Relaxed structures from a DFT study of these cases:
- tricarbonyl(2,3-dimethylbutadiene)ruthenium adsorbed on amorphous Si2N2O with 1.7 NH2, 3.4 OH and 3.4 NH per nm²
- the reaction Ru(dmbd)(CO)3 → Ru(dmbd)(CO)2* + CO (Ru(dmbd)(CO)3 = tricarbonyl(2,3-dimethylbutadiene)ruthenium) on amorphous Si2N2O with 1.7 NH2, 3.4 OH and 3.4 NH per nm²
- the reaction N-H* + Ru(dmbd)(CO)3 → N-Ru(CO)3(dmbd·H)* (Ru(dmbd)(CO)3 = tricarbonyl(2,3-dimethylbutadiene)ruthenium) on amorphous Si2N2O with 1.7 NH2, 3.4 OH and 3.4 NH per nm²
- the reaction O-H* + Ru(dmbd)(CO)3 → O-Ru(CO)3(dmbd·H)* (Ru(dmbd)(CO)3 = tricarbonyl(2,3-dimethylbutadiene)ruthenium) on amorphous Si2N2O with 1.7 NH2, 3.4 OH and 3.4 NH per nm²

They can include metastable forms and reference structures, such as a clean host or a free molecule. Learned potentials proposed many of the starting structures, and made any amorphous part.

A slab (C9H34N38O21RuSi35), relaxed in r2SCAN+rVV10 with the first 43 atoms held:
138
Lattice="10.922 0 0 0.0679 10.7905 0 0 0 32.5" pbc="T T F"
H 0.708 9.594 6
H 10.115 7.177 6.79
N 0.896 10.101 6.853
H 7.608 5.787 6.981
H 4.85 7.588 7.139
H 3.106 3.447 7.18
H 0.412 4.178 7.15
H 6.426 8.573 7.28
H 3.903 5.499 7.486
H 7.761 3.693 7.649
O 9.733 1.228 7.785
H 4.053 0.94 7.923
N 7.094 8.241 7.956
Si 10.594 10.637 7.956
N 2.712 3.195 8.079
Si 4.576 6.609 8.206
Si 7.427 6.565 8.23
Si 10.137 7.73 8.165
N 9.49 9.339 8.226
N 7.232 0.273 8.261
Si 1.631 9.395 8.302
H 3.095 9.39 8.338
N 7.762 3.068 8.437
Si 1.142 3.917 8.402
H 6.286 0.528 8.525
Si 8.35 1.5 8.583
N 0.922 7.84 8.628
Si 3.59 1.934 8.909
Si 7.85 9.495 8.861
N 6.018 6.035 9.082
N 8.939 6.819 9.06
N 0.775 10.541 9.269
N 3.588 7.161 9.469
O 0.424 2.97 9.571
N 1.164 5.246 9.554
Si 1.85 6.815 9.665
O 4.874 2.335 9.835
O 2.588 1.441 10.069
Si 8.107 3.356 10.133
N 8.503 1.684 10.305
N 9.365 4.446 10.44
Si 9.002 6.091 10.548
Si 0.161 4.258 10.594
Si 1.458 0.441 10.607
N 7.649 9.658 10.617
Si 6.158 5.464 10.726
N 6.686 3.827 10.955
Si 3.837 7.18 11.186
Si 7.764 0.536 11.254
Si 5.567 2.562 11.292
O 10.336 6.602 11.294
N 2.104 7.255 11.347
O 2.449 10.036 11.268
N 7.52 6.31 11.376
O 4.793 5.89 11.496
N 0.432 1.042 11.885
N 6.27 1.11 11.974
O 4.4 8.386 12.124
Si 1.806 8.78 12.064
N 0.133 9.106 12.069
O 4.603 3.36 12.309
N 0.413 4.015 12.328
Si 7.95 9.217 12.341
N 8.799 10.733 12.536
Si 10.418 7.641 12.551
Si 10.464 10.612 12.673
Si 0.833 2.413 12.871
Si 7.98 6.424 13.017
N 8.818 7.913 12.971
N 2.452 2.226 13.332
Si 5.939 0.191 13.473
N 6.645 9.348 13.46
Si 3.676 3.375 13.605
Si 4.001 8.987 13.645
Si 10.734 5.077 13.706
N 0.36 6.74 13.701
N 2.319 8.68 13.709
N 8.964 5.161 13.763
N 4.321 10.698 13.761
O 3.15 4.814 14.104
N 6.817 6.436 14.244
O 10.913 2.144 14.276
O 10.726 10.469 14.299
Si 3.248 1.13 14.424
O 6.619 1.051 14.7
Si 1.383 7.674 14.765
Si 6.461 8.103 14.778
N 4.36 2.438 14.9
N 4.766 8.214 14.936
O 6.762 3.758 15.011
Si 7.666 5.099 14.953
Si 0.336 0.863 15.233
N 0.567 4.583 15.171
Si 5.998 2.365 15.429
H 4.214 7.47 15.355
N 2.019 0.67 15.526
H 0.336 3.656 15.495
Si 2.222 5.006 15.468
H 10.784 9.097 15.467
N 2.34 6.67 15.775
O 0.499 8.489 15.87
O 7.365 8.348 16.06
H 2.291 10.737 16.208
H 3.336 3.367 16.406
H 9.326 5.469 16.509
H 9.545 0.792 16.643
N 8.31 5.391 16.581
H 5.392 6.607 16.605
O 10.496 0.938 16.659
O 2.773 4.104 16.7
H 2.267 6.924 16.754
N 6.254 2.155 17.103
H 8.131 4.58 17.171
H 6.267 1.209 17.458
H 4.513 8.604 17.545
H 5.817 5.231 17.61
C 5.656 6.311 17.618
H 5.787 2.76 17.764
Ru 7.649 7.208 17.796
C 9.543 7.788 18.089
H 2.974 8.152 18.273
C 4.059 8.115 18.408
C 4.578 6.699 18.558
O 10.531 8 18.617
C 7.061 8.727 18.686
H 3.86 3.749 19.149
O 6.764 9.711 19.19
H 5.546 4.273 19.344
H 4.271 8.723 19.291
C 7.736 6.235 19.379
C 4.061 5.859 19.48
C 4.523 4.444 19.678
H 2.508 7.221 20.17
H 2.115 5.503 20.292
O 7.745 5.644 20.362
C 2.923 6.238 20.379
H 4.486 4.176 20.737
H 3.236 6.222 21.429

A slab (H24N38O18Si35), relaxed in r2SCAN+rVV10 with the first 43 atoms held:
115
Lattice="10.922 0 0 0.0679 10.7905 0 0 0 32.5" pbc="T T F"
H 0.708 9.594 6
H 10.115 7.177 6.79
N 0.896 10.101 6.853
H 7.609 5.787 6.981
H 4.85 7.588 7.139
H 3.106 3.447 7.18
H 0.412 4.178 7.151
H 6.426 8.573 7.28
H 3.903 5.499 7.486
H 7.761 3.693 7.649
O 9.733 1.228 7.785
H 4.053 0.94 7.923
N 7.094 8.241 7.956
Si 10.594 10.637 7.956
N 2.712 3.195 8.079
Si 4.576 6.609 8.206
Si 7.427 6.565 8.23
Si 10.137 7.73 8.165
N 9.49 9.339 8.226
N 7.232 0.273 8.261
Si 1.631 9.395 8.302
H 3.095 9.39 8.338
N 7.762 3.069 8.437
Si 1.142 3.917 8.402
H 6.286 0.528 8.525
Si 8.35 1.501 8.583
N 0.922 7.84 8.628
Si 3.59 1.934 8.909
Si 7.85 9.495 8.861
N 6.018 6.035 9.082
N 8.939 6.819 9.06
N 0.775 10.541 9.269
N 3.588 7.161 9.469
O 0.424 2.97 9.571
N 1.164 5.246 9.554
Si 1.85 6.815 9.665
O 4.874 2.335 9.835
O 2.588 1.441 10.069
Si 8.107 3.356 10.133
N 8.503 1.684 10.305
N 9.365 4.446 10.44
Si 9.002 6.091 10.548
Si 0.161 4.258 10.594
Si 1.458 0.44 10.608
N 7.65 9.655 10.613
Si 6.16 5.464 10.727
N 6.685 3.827 10.954
Si 3.834 7.176 11.188
Si 7.762 0.535 11.251
Si 5.566 2.564 11.291
O 10.335 6.604 11.294
N 2.103 7.255 11.347
O 2.45 10.035 11.27
N 7.522 6.307 11.383
O 4.793 5.887 11.496
N 0.431 1.042 11.884
N 6.262 1.104 11.96
O 4.393 8.372 12.143
Si 1.805 8.78 12.066
N 0.133 9.106 12.064
O 4.606 3.358 12.315
N 0.419 4.017 12.325
Si 7.953 9.214 12.329
N 8.796 10.731 12.532
Si 10.419 7.642 12.551
Si 10.463 10.611 12.669
Si 0.832 2.414 12.871
Si 7.993 6.414 13.025
N 8.819 7.914 12.973
N 2.451 2.228 13.328
N 6.635 9.346 13.435
Si 5.927 0.195 13.459
Si 3.678 3.372 13.612
Si 10.749 5.078 13.707
N 0.364 6.746 13.701
N 2.31 8.684 13.717
Si 3.988 8.982 13.659
N 8.986 5.164 13.76
N 4.313 10.691 13.758
O 3.176 4.818 14.118
O 10.911 2.14 14.273
N 6.849 6.442 14.271
O 10.723 10.459 14.295
Si 3.242 1.128 14.419
O 6.604 1.058 14.679
Si 6.445 8.096 14.714
Si 1.375 7.677 14.774
N 4.355 2.424 14.899
O 6.802 3.74 14.956
Si 7.725 5.078 14.988
N 4.774 8.218 14.954
Si 0.331 0.857 15.226
N 0.597 4.579 15.159
Si 5.994 2.391 15.405
H 4.245 7.475 15.405
N 2.014 0.666 15.519
H 0.34 3.672 15.518
Si 2.24 5.014 15.474
H 10.774 9.086 15.506
N 2.346 6.683 15.781
O 0.495 8.478 15.896
O 7.352 8.475 16.02
H 2.281 10.725 16.192
H 7.833 7.722 16.39
H 3.415 3.455 16.516
N 8.339 5.393 16.544
H 9.556 0.649 16.628
O 10.48 0.913 16.649
H 9.34 5.487 16.65
O 2.783 4.155 16.737
H 2.213 6.925 16.757
N 6.103 2.336 17.106
H 7.907 5.017 17.373
H 6.997 2.521 17.536
H 5.647 1.58 17.596

A slab (C9H34N38O21RuSi35), relaxed in r2SCAN+rVV10 with the first 43 atoms held:
138
Lattice="10.922 0 0 0.0679 10.7905 0 0 0 32.5" pbc="T T F"
H 0.708 9.594 6
H 10.115 7.177 6.79
N 0.896 10.101 6.853
H 7.608 5.787 6.981
H 4.85 7.588 7.139
H 3.106 3.447 7.18
H 0.412 4.178 7.15
H 6.426 8.573 7.28
H 3.903 5.499 7.486
H 7.761 3.693 7.649
O 9.733 1.228 7.785
H 4.053 0.94 7.923
N 7.094 8.241 7.956
Si 10.594 10.637 7.956
N 2.712 3.195 8.079
Si 4.576 6.609 8.206
Si 7.427 6.565 8.23
Si 10.137 7.73 8.165
N 9.49 9.339 8.226
N 7.232 0.273 8.261
Si 1.631 9.395 8.302
H 3.095 9.39 8.338
N 7.762 3.068 8.437
Si 1.142 3.917 8.402
H 6.286 0.528 8.525
Si 8.35 1.5 8.583
N 0.922 7.84 8.628
Si 3.59 1.934 8.909
Si 7.85 9.495 8.861
N 6.018 6.035 9.082
N 8.939 6.819 9.06
N 0.775 10.541 9.269
N 3.588 7.161 9.469
O 0.424 2.97 9.571
N 1.164 5.246 9.554
Si 1.85 6.815 9.665
O 4.874 2.335 9.835
O 2.588 1.441 10.069
Si 8.107 3.356 10.133
N 8.503 1.684 10.305
N 9.365 4.446 10.44
Si 9.002 6.091 10.548
Si 0.161 4.258 10.594
Si 1.459 0.439 10.609
N 7.654 9.651 10.612
Si 6.16 5.464 10.726
N 6.686 3.827 10.954
Si 7.764 0.531 11.247
Si 3.834 7.178 11.19
Si 5.569 2.561 11.287
O 10.335 6.605 11.295
N 2.102 7.256 11.348
O 2.449 10.033 11.272
N 7.52 6.308 11.382
O 4.794 5.889 11.497
N 0.437 1.04 11.891
N 6.257 1.093 11.939
O 4.387 8.374 12.149
Si 1.805 8.779 12.071
N 0.133 9.106 12.078
O 4.613 3.356 12.314
N 0.42 4.016 12.325
Si 7.954 9.211 12.33
N 8.798 10.728 12.531
Si 10.417 7.64 12.555
Si 10.464 10.614 12.681
Si 0.841 2.415 12.873
Si 7.985 6.408 13.025
N 8.816 7.909 12.975
N 2.458 2.234 13.341
Si 5.927 0.197 13.444
N 6.633 9.346 13.432
Si 3.69 3.377 13.613
Si 10.737 5.072 13.702
N 0.357 6.741 13.706
N 2.309 8.681 13.724
Si 3.987 8.985 13.668
N 8.97 5.148 13.751
N 4.315 10.697 13.769
O 3.168 4.823 14.105
O 10.913 2.145 14.272
N 6.848 6.447 14.277
O 10.723 10.468 14.31
Si 3.254 1.14 14.437
O 6.631 1.086 14.621
Si 6.445 8.102 14.719
Si 1.371 7.673 14.779
N 4.368 2.444 14.911
Si 7.727 5.095 15.011
N 4.774 8.224 14.963
O 6.765 3.784 15.1
Si 0.334 0.87 15.236
N 0.585 4.578 15.159
H 4.255 7.476 15.417
N 2.018 0.681 15.534
Si 6.017 2.354 15.45
H 0.336 3.665 15.507
Si 2.232 5.008 15.461
H 10.778 9.09 15.516
N 2.34 6.673 15.788
O 0.492 8.472 15.902
O 7.353 8.486 16.023
H 2.29 10.76 16.227
H 3.34 3.365 16.385
H 7.835 7.732 16.392
N 8.438 5.496 16.513
H 9.444 5.616 16.499
H 9.55 0.794 16.672
O 10.499 0.959 16.666
O 2.789 4.108 16.696
H 2.21 6.917 16.763
N 6.245 1.987 17.083
H 6.301 0.986 17.237
H 8.152 5.044 17.366
O 5.335 5.772 17.497
C 5.61 4.748 17.915
H 7.973 2.993 18.234
H 9.653 3.271 18.287
Ru 6.022 3.034 18.822
C 8.806 3.095 18.961
H 6.25 0.378 19.115
C 4.27 2.581 19.104
H 0.139 1.477 19.221
O 3.192 2.235 19.265
H 8.705 3.993 19.579
C 6.569 1.193 19.778
C 9.024 1.846 19.768
C 8.029 1.014 20.114
C 10.473 1.669 20.123
H 7.843 9.699 20.394
H 10.868 2.592 20.56
C 6.145 3.811 20.559
H 5.998 1.036 20.701
H 10.653 0.865 20.831
C 8.317 10.542 20.904
H 9.366 10.295 21.051
O 6.232 4.21 21.627
H 7.842 10.616 21.887

A slab (C8H34N38O20RuSi35), relaxed in r2SCAN+rVV10 with the first 43 atoms held:
136
Lattice="10.922 0 0 0.0679 10.7905 0 0 0 32.5" pbc="T T F"
H 0.708 9.594 6
H 10.115 7.177 6.79
N 0.896 10.101 6.853
H 7.608 5.787 6.981
H 4.85 7.588 7.139
H 3.106 3.447 7.18
H 0.412 4.178 7.15
H 6.426 8.573 7.28
H 3.903 5.499 7.486
H 7.761 3.693 7.649
O 9.733 1.228 7.785
H 4.053 0.94 7.923
N 7.094 8.241 7.956
Si 10.594 10.637 7.956
N 2.712 3.195 8.079
Si 4.576 6.609 8.206
Si 7.427 6.565 8.23
Si 10.137 7.73 8.165
N 9.49 9.339 8.226
N 7.232 0.273 8.261
Si 1.631 9.395 8.302
H 3.095 9.39 8.338
N 7.762 3.068 8.436
Si 1.142 3.917 8.402
H 6.286 0.528 8.525
Si 8.35 1.5 8.583
N 0.922 7.84 8.628
Si 3.59 1.934 8.909
Si 7.85 9.495 8.861
N 6.018 6.035 9.082
N 8.939 6.819 9.06
N 0.775 10.541 9.269
N 3.588 7.161 9.469
O 0.424 2.97 9.571
N 1.164 5.246 9.554
Si 1.85 6.815 9.665
O 4.874 2.335 9.835
O 2.588 1.441 10.069
Si 8.107 3.356 10.133
N 8.503 1.684 10.304
N 9.365 4.446 10.44
Si 9.002 6.091 10.548
Si 0.161 4.258 10.594
Si 1.462 0.438 10.606
N 7.652 9.656 10.61
Si 6.164 5.468 10.731
N 6.686 3.828 10.954
Si 7.763 0.535 11.25
Si 3.835 7.176 11.189
Si 5.566 2.566 11.29
O 10.342 6.601 11.281
N 2.105 7.255 11.347
O 2.456 10.036 11.268
N 7.524 6.309 11.395
O 4.797 5.89 11.5
N 0.437 1.041 11.883
N 6.263 1.105 11.959
O 4.384 8.374 12.146
Si 1.813 8.781 12.066
N 0.14 9.103 12.051
O 4.599 3.353 12.31
N 0.416 4.011 12.324
Si 7.96 9.211 12.32
Si 10.431 7.636 12.539
N 8.801 10.73 12.528
Si 10.467 10.606 12.655
Si 0.835 2.414 12.87
Si 8.005 6.421 13.041
N 8.834 7.918 12.965
N 2.451 2.225 13.346
Si 5.927 0.187 13.45
N 6.635 9.345 13.415
Si 3.682 3.372 13.615
Si 10.741 5.071 13.711
N 0.372 6.731 13.686
N 2.303 8.685 13.722
Si 3.983 8.975 13.669
N 8.979 5.157 13.766
N 4.314 10.687 13.767
O 3.182 4.818 14.118
O 10.907 2.129 14.273
N 6.89 6.482 14.315
O 10.737 10.448 14.28
Si 3.253 1.128 14.433
O 6.62 1.04 14.673
Si 6.455 8.132 14.72
Si 1.365 7.666 14.771
N 4.367 2.425 14.904
O 6.745 3.763 14.918
Si 7.709 5.077 15.008
N 4.778 8.208 14.952
N 0.609 4.566 15.147
Si 0.353 0.84 15.2
Si 6.024 2.376 15.388
H 4.258 7.456 15.398
N 2.019 0.673 15.542
H 0.332 3.679 15.536
Si 2.241 5.017 15.473
H 10.695 9.024 15.475
N 2.342 6.683 15.781
O 0.437 8.443 15.866
O 7.37 8.672 15.959
H 2.297 10.781 16.264
H 3.352 3.386 16.433
H 9.469 0.857 16.486
O 10.426 0.905 16.608
N 8.213 5.25 16.611
O 2.801 4.134 16.72
H 7.623 8.077 16.67
H 9.029 5.801 16.837
H 2.276 6.964 16.754
N 6.345 2.182 17.058
H 8.101 4.48 17.252
H 6.23 1.25 17.434
H 5.972 2.859 17.709
H 10.481 3.476 18.009
O 2.437 8.929 18.315
H 8.915 2.762 18.438
O 9.054 8.377 18.416
C 1.517 9.631 18.376
H 1.539 2.4 18.532
C 9.756 9.294 18.495
Ru 10.95 10.719 18.695
C 9.881 3.088 18.832
C 1.076 1.76 19.278
C 10.61 1.982 19.54
H 9.697 3.915 19.525
H 7.878 1.621 19.881
H 1.738 1.45 20.078
C 9.917 1.027 20.328
C 8.459 1.13 20.662
H 8.036 0.14 20.834
C 10.8 10.701 20.79
H 0.764 0.116 21.268
H 10.261 9.889 21.268
H 8.324 1.706 21.584

A slab (C8H34N38O20RuSi35), relaxed in r2SCAN+rVV10 with the first 43 atoms held:
136
Lattice="10.922 0 0 0.0679 10.7905 0 0 0 32.5" pbc="T T F"
H 0.708 9.594 6
H 10.115 7.177 6.79
N 0.896 10.101 6.853
H 7.608 5.787 6.981
H 4.85 7.588 7.139
H 3.106 3.447 7.18
H 0.412 4.178 7.15
H 6.426 8.573 7.28
H 3.903 5.499 7.486
H 7.761 3.693 7.649
O 9.733 1.228 7.785
H 4.053 0.94 7.923
N 7.094 8.241 7.956
Si 10.594 10.637 7.956
N 2.712 3.195 8.079
Si 4.576 6.609 8.206
Si 7.427 6.565 8.23
Si 10.137 7.73 8.165
N 9.49 9.339 8.226
N 7.232 0.273 8.261
Si 1.631 9.395 8.302
H 3.095 9.39 8.338
N 7.762 3.068 8.436
Si 1.142 3.917 8.402
H 6.286 0.528 8.525
Si 8.35 1.5 8.583
N 0.922 7.84 8.628
Si 3.59 1.934 8.909
Si 7.85 9.495 8.861
N 6.018 6.035 9.082
N 8.939 6.819 9.06
N 0.775 10.541 9.269
N 3.588 7.161 9.469
O 0.424 2.97 9.571
N 1.164 5.246 9.554
Si 1.85 6.815 9.665
O 4.874 2.335 9.835
O 2.588 1.441 10.069
Si 8.107 3.356 10.133
N 8.503 1.684 10.304
N 9.365 4.446 10.44
Si 9.002 6.091 10.548
Si 0.161 4.258 10.594
Si 1.462 0.438 10.606
N 7.652 9.657 10.61
Si 6.164 5.468 10.731
N 6.686 3.828 10.954
Si 3.835 7.176 11.189
Si 7.763 0.536 11.25
Si 5.566 2.566 11.29
O 10.342 6.601 11.282
N 2.105 7.255 11.347
O 2.456 10.036 11.269
N 7.524 6.309 11.395
O 4.797 5.89 11.5
N 0.437 1.041 11.882
N 6.263 1.105 11.96
N 0.139 9.102 12.05
O 4.384 8.374 12.146
Si 1.812 8.781 12.065
O 4.598 3.353 12.31
N 0.416 4.011 12.324
Si 7.96 9.211 12.321
Si 10.431 7.636 12.539
N 8.801 10.73 12.529
Si 10.468 10.605 12.654
Si 0.835 2.414 12.87
Si 8.005 6.421 13.041
N 8.834 7.918 12.966
N 2.451 2.224 13.345
Si 5.926 0.187 13.45
N 6.635 9.345 13.415
Si 3.681 3.371 13.614
Si 10.74 5.071 13.711
N 0.371 6.731 13.686
N 2.303 8.685 13.722
Si 3.983 8.975 13.668
N 8.979 5.157 13.766
N 4.314 10.687 13.767
O 3.181 4.817 14.118
O 10.906 2.129 14.273
N 6.89 6.482 14.315
O 10.741 10.447 14.279
Si 3.252 1.128 14.433
O 6.617 1.039 14.674
Si 6.455 8.132 14.72
Si 1.365 7.665 14.77
N 4.367 2.425 14.904
O 6.745 3.762 14.915
Si 7.708 5.077 15.007
N 4.778 8.208 14.952
N 0.608 4.566 15.147
Si 0.354 0.839 15.199
Si 6.023 2.376 15.387
H 4.257 7.456 15.397
N 2.02 0.673 15.542
H 0.33 3.68 15.537
Si 2.241 5.016 15.473
H 10.695 9.023 15.475
N 2.342 6.683 15.78
O 0.437 8.442 15.867
O 7.37 8.671 15.959
H 2.298 10.779 16.262
H 3.35 3.385 16.435
H 9.469 0.853 16.484
O 10.425 0.903 16.608
N 8.211 5.249 16.611
O 2.8 4.134 16.721
H 7.623 8.073 16.668
H 9.026 5.802 16.837
H 2.275 6.963 16.754
N 6.345 2.187 17.058
H 8.102 4.477 17.249
H 6.224 1.259 17.44
H 5.979 2.871 17.705
H 10.46 3.479 18.03
O 2.437 8.934 18.314
H 8.899 2.736 18.426
O 9.058 8.366 18.409
C 1.515 9.632 18.377
H 1.519 2.409 18.547
C 9.756 9.288 18.486
Ru 10.944 10.714 18.693
C 9.853 3.073 18.839
C 1.058 1.762 19.287
C 10.59 1.972 19.547
H 9.645 3.889 19.538
H 7.864 1.606 19.888
H 1.719 1.445 20.085
C 9.902 1.009 20.33
C 8.443 1.102 20.663
H 8.022 0.108 20.814
C 10.79 10.685 20.788
H 0.751 0.102 21.272
H 10.253 9.868 21.259
H 8.303 1.661 21.594

A slab (C9H34N38O21RuSi35), relaxed in r2SCAN+rVV10 with the first 43 atoms held:
138
Lattice="10.922 0 0 0.0679 10.7905 0 0 0 32.5" pbc="T T F"
H 0.708 9.594 6
H 10.115 7.177 6.79
N 0.896 10.101 6.853
H 7.609 5.787 6.981
H 4.85 7.588 7.139
H 3.106 3.447 7.18
H 0.412 4.178 7.151
H 6.426 8.573 7.28
H 3.903 5.499 7.486
H 7.761 3.693 7.649
O 9.733 1.228 7.785
H 4.053 0.94 7.923
N 7.094 8.241 7.956
Si 10.594 10.637 7.956
N 2.712 3.195 8.079
Si 4.576 6.609 8.206
Si 7.427 6.565 8.23
Si 10.137 7.73 8.165
N 9.49 9.339 8.226
N 7.232 0.273 8.261
Si 1.631 9.395 8.302
H 3.095 9.39 8.338
N 7.762 3.069 8.437
Si 1.142 3.917 8.402
H 6.286 0.528 8.525
Si 8.35 1.501 8.583
N 0.922 7.84 8.628
Si 3.59 1.934 8.909
Si 7.85 9.495 8.861
N 6.018 6.035 9.082
N 8.939 6.819 9.06
N 0.775 10.541 9.269
N 3.588 7.161 9.469
O 0.424 2.97 9.571
N 1.164 5.246 9.554
Si 1.85 6.815 9.665
O 4.874 2.335 9.835
O 2.588 1.441 10.069
Si 8.107 3.356 10.133
N 8.503 1.684 10.305
N 9.365 4.446 10.44
Si 9.002 6.091 10.548
Si 0.161 4.258 10.594
Si 1.457 0.442 10.607
N 7.651 9.659 10.617
Si 6.161 5.466 10.729
N 6.685 3.828 10.955
Si 3.835 7.181 11.186
Si 7.764 0.538 11.257
Si 5.567 2.563 11.292
O 10.337 6.604 11.291
N 2.103 7.258 11.346
O 2.45 10.038 11.265
N 7.522 6.311 11.382
O 4.796 5.895 11.5
N 0.431 1.042 11.885
N 6.267 1.109 11.975
O 4.39 8.387 12.128
Si 1.803 8.785 12.06
N 0.131 9.11 12.064
O 4.595 3.358 12.302
N 0.423 4.015 12.324
Si 7.956 9.217 12.334
Si 10.422 7.643 12.547
N 8.798 10.734 12.539
Si 10.465 10.614 12.676
Si 0.836 2.413 12.872
Si 7.997 6.417 13.023
N 8.824 7.916 12.972
N 2.452 2.218 13.338
N 6.642 9.346 13.448
Si 5.932 0.194 13.475
Si 3.68 3.364 13.607
Si 3.984 8.986 13.648
Si 10.743 5.076 13.699
N 8.983 5.158 13.744
N 0.365 6.744 13.697
N 2.305 8.694 13.711
N 4.317 10.689 13.771
O 3.164 4.807 14.105
O 10.905 2.144 14.271
N 6.866 6.451 14.277
O 10.731 10.465 14.303
Si 3.25 1.128 14.439
O 6.609 1.045 14.706
Si 6.434 8.088 14.717
Si 1.379 7.675 14.763
N 4.366 2.43 14.899
O 6.75 3.772 14.93
N 4.758 8.184 14.922
Si 7.723 5.074 14.983
Si 0.333 0.869 15.234
N 0.585 4.582 15.157
H 4.235 7.401 15.308
Si 6.016 2.392 15.408
N 2.013 0.679 15.536
H 0.329 3.674 15.514
Si 2.231 5.007 15.46
H 10.797 9.103 15.504
N 2.356 6.674 15.75
O 0.498 8.471 15.893
O 7.28 8.467 16.067
H 2.296 10.778 16.244
H 3.363 3.404 16.447
H 7.792 7.728 16.424
N 8.377 5.352 16.531
H 9.386 5.434 16.577
H 9.538 0.883 16.652
O 10.499 0.94 16.664
O 2.771 4.127 16.716
H 2.374 6.965 16.72
N 6.313 2.264 17.082
O 5.302 5.82 17.238
O 4.607 10.4 17.233
H 8.026 4.835 17.324
H 6.055 1.397 17.53
H 6.05 3.044 17.667
C 4.889 6.654 17.912
C 4.547 9.457 17.888
H 1.068 9.098 18.097
H 0.858 7.023 18.226
H 1.76 5.551 18.659
H 1.755 10.533 18.874
C 1.327 6.475 19.044
Ru 4.352 8.02 19.131
C 1.356 9.534 19.052
H 0.444 9.66 19.645
H 0.531 6.191 19.741
C 2.347 7.279 19.792
C 2.338 8.704 19.825
C 6.058 8.142 19.975
H 3.495 5.565 20.391
C 3.398 6.635 20.54
O 7.065 8.232 20.514
H 3.453 10.404 20.52
C 3.366 9.327 20.61
H 3.613 6.956 21.553
H 3.602 8.945 21.595

A slab (H24N38O18Si35), relaxed in r2SCAN+rVV10 with the first 43 atoms held:
115
Lattice="10.922 0 0 0.0679 10.7905 0 0 0 32.5" pbc="T T F"
H 0.708 9.594 6
H 10.115 7.177 6.79
N 0.896 10.101 6.853
H 7.609 5.787 6.981
H 4.85 7.588 7.139
H 3.106 3.447 7.18
H 0.412 4.178 7.151
H 6.426 8.573 7.28
H 3.903 5.499 7.486
H 7.761 3.693 7.649
O 9.733 1.228 7.785
H 4.053 0.94 7.923
N 7.094 8.241 7.956
Si 10.594 10.637 7.956
N 2.712 3.195 8.079
Si 4.576 6.609 8.206
Si 7.427 6.565 8.23
Si 10.137 7.73 8.165
N 9.49 9.339 8.226
N 7.232 0.273 8.261
Si 1.631 9.395 8.302
H 3.095 9.39 8.338
N 7.762 3.069 8.437
Si 1.142 3.917 8.402
H 6.286 0.528 8.525
Si 8.35 1.501 8.583
N 0.922 7.84 8.628
Si 3.59 1.934 8.909
Si 7.85 9.495 8.861
N 6.018 6.035 9.082
N 8.939 6.819 9.06
N 0.775 10.541 9.269
N 3.588 7.161 9.469
O 0.424 2.97 9.571
N 1.164 5.246 9.554
Si 1.85 6.815 9.665
O 4.874 2.335 9.835
O 2.588 1.441 10.069
Si 8.107 3.356 10.133
N 8.503 1.684 10.305
N 9.365 4.446 10.44
Si 9.002 6.091 10.548
Si 0.161 4.258 10.594
Si 1.458 0.44 10.608
N 7.651 9.657 10.614
Si 6.162 5.466 10.729
N 6.686 3.828 10.954
Si 3.834 7.177 11.188
Si 7.765 0.536 11.254
Si 5.567 2.564 11.289
O 10.337 6.606 11.29
N 2.103 7.256 11.347
O 2.45 10.036 11.27
N 7.522 6.309 11.388
O 4.795 5.891 11.498
N 0.43 1.04 11.883
N 6.265 1.107 11.965
O 4.39 8.375 12.142
Si 1.806 8.781 12.067
N 0.134 9.107 12.069
O 4.597 3.361 12.298
N 0.419 4.018 12.322
Si 7.957 9.213 12.329
Si 10.423 7.64 12.55
N 8.798 10.731 12.536
Si 10.465 10.612 12.677
Si 0.83 2.415 12.866
Si 7.998 6.416 13.031
N 8.824 7.915 12.973
N 2.449 2.229 13.325
N 6.637 9.344 13.434
Si 5.926 0.19 13.458
Si 3.676 3.375 13.598
Si 10.745 5.072 13.708
N 0.362 6.741 13.702
N 2.308 8.681 13.719
Si 3.986 8.98 13.66
N 8.98 5.154 13.755
N 4.312 10.69 13.759
O 3.171 4.823 14.098
O 10.902 2.145 14.263
N 6.87 6.456 14.292
O 10.728 10.465 14.303
Si 3.242 1.131 14.416
O 6.608 1.04 14.688
Si 6.445 8.104 14.719
Si 1.373 7.673 14.775
N 4.357 2.43 14.885
O 6.73 3.766 14.932
Si 7.713 5.063 14.986
N 4.772 8.213 14.951
Si 0.33 0.872 15.228
N 0.604 4.573 15.155
Si 6.003 2.376 15.395
H 4.244 7.468 15.399
N 2.014 0.678 15.52
H 0.329 3.683 15.541
Si 2.245 5.012 15.462
H 10.779 9.09 15.518
N 2.349 6.679 15.781
O 0.495 8.471 15.9
O 7.339 8.523 16.024
H 2.284 10.752 16.208
H 3.336 3.369 16.424
H 7.744 7.78 16.485
N 8.298 5.28 16.568
H 9.544 0.865 16.652
O 10.502 0.958 16.658
O 2.825 4.145 16.707
H 9.264 5.562 16.667
H 2.208 6.918 16.756
N 6.282 2.192 17.068
H 8.058 4.598 17.272
H 6.226 1.257 17.447
H 5.88 2.852 17.717
